Crystal; Space group; Case; Theory; n at 589 nm (for ħω < direct Eg); Birefringence at 589 nm (if below the direct band gap)
lithium cobalt silicate; I4̄2m; gap: HSE06, wavelength: 589, thickness: 500; r²SCAN+U with independent particles and HSE06's gap, at 589 nm; 1.72; 0.037
CsHfO₄Sc; P1̄; gap: HSE06, wavelength: 589, thickness: 500; r²SCAN with independent particles and HSE06's gap, at 589 nm; 1.85; 0.113
lanthanum(III) selenide; P3̄m1; gap: HSE06, wavelength: 589, thickness: 500; r²SCAN with independent particles and HSE06's gap, at 589 nm; 2.88; 0.040
RbBr3; I4/mcm; gap: HSE06, wavelength: 589, thickness: 500; r²SCAN+rVV10 with independent particles and HSE06's gap, at 589 nm; 2.60; 1.338
sodium metaborate; R3̄c; gap: HSE06, wavelength: 589, thickness: 500; r²SCAN with independent particles and HSE06's gap, at 589 nm; 1.55; 0.101
Cu6TaVS8; F-43m; gap: HSE06, wavelength: 589, thickness: 500; r²SCAN with independent particles and HSE06's gap, at 589 nm; 2.82; 0.000
N₄Na₂WZr; I4̄; gap: HSE06, wavelength: 589, thickness: 500; r²SCAN with independent particles and HSE06's gap, at 589 nm; 2.42; 0.119
Cs3AlO3; P21/c; gap: G0W0, wavelength: 589, thickness: 500; r²SCAN with independent particles and G0W0's gap, at 589 nm; 1.74; 0.012
NaLi2MoF6; R3; gap: HSE06, wavelength: 589, thickness: 500; r²SCAN+U with independent particles and HSE06's gap, at 589 nm; 1.50; 0.005
magnesium cobalt hydride; I4mm; gap: HSE06, wavelength: 589, thickness: 500; r²SCAN+rVV10 with independent particles and HSE06's gap, at 589 nm; 2.68; 0.499
Na₂Sr(OH)₂S·6H₂O; P4mm; gap: HSE06, wavelength: 589, thickness: 500; r²SCAN+rVV10 with independent particles and HSE06's gap, at 589 nm; 1.66; 0.009
Cs₂F₆ScTl; I4/m; gap: HSE06, wavelength: 589, thickness: 500; r²SCAN with independent particles and HSE06's gap, at 589 nm; 1.63; 0.001
Cs2Li2HfTe4; C222; gap: HSE06, wavelength: 589, thickness: 500; r²SCAN+rVV10 with independent particles and HSE06's gap, at 589 nm; 2.40; 0.023
CdC2O4; P21/c; gap: HSE06, wavelength: 589, thickness: 500; r²SCAN with independent particles and HSE06's gap, at 589 nm; 1.74; 0.311
Cs₂H₆InNa; Fm3̄m; gap: G0W0, wavelength: 589, thickness: 500; r²SCAN with independent particles and G0W0's gap, at 589 nm; 1.86; 0.000
AlGe₂HO₆; Pnma; gap: G0W0, wavelength: 589, thickness: 500; r²SCAN with independent particles and G0W0's gap, at 589 nm; 1.80; 0.048
rhombohedral perovskite AlBiO₃; -; gap: HSE06, wavelength: 589, thickness: 500; r²SCAN+D4 with independent particles and HSE06's gap, at 589 nm; 2.37; 0.059
wurtzite magnesium sulfide; P6₃mc; gap: HSE06, wavelength: 589, thickness: 500; r²SCAN with independent particles and HSE06's gap, at 589 nm; 2.02; 0.017
FeH₆Sr₂; Fm3̄m; gap: G0W0, wavelength: 589, thickness: 500; r²SCAN with independent particles and G0W0's gap, at 589 nm; 2.03; 0.000
F₁₁PPb₂Sr; P1; gap: HSE06, wavelength: 589, thickness: 500; r²SCAN+rVV10 with independent particles and HSE06's gap, at 589 nm; 1.63; 0.018
KPd3Br7; R3; gap: HSE06, wavelength: 589, thickness: 500; r²SCAN+rVV10 with independent particles and HSE06's gap, at 589 nm; 3.30; 0.529
Rb2NaLiTe2; P-4m2; gap: HSE06, wavelength: 589, thickness: 500; r²SCAN+rVV10 with independent particles and HSE06's gap, at 589 nm; 2.18; 0.015
Al₂BaSe₄; I422; gap: HSE06, wavelength: 589, thickness: 500; r²SCAN+rVV10 with independent particles and HSE06's gap, at 589 nm; 2.31; 0.082
NaAg(NO2)2; Cm; gap: HSE06, wavelength: 589, thickness: 500; r²SCAN with independent particles and HSE06's gap, at 589 nm; 1.79; 0.510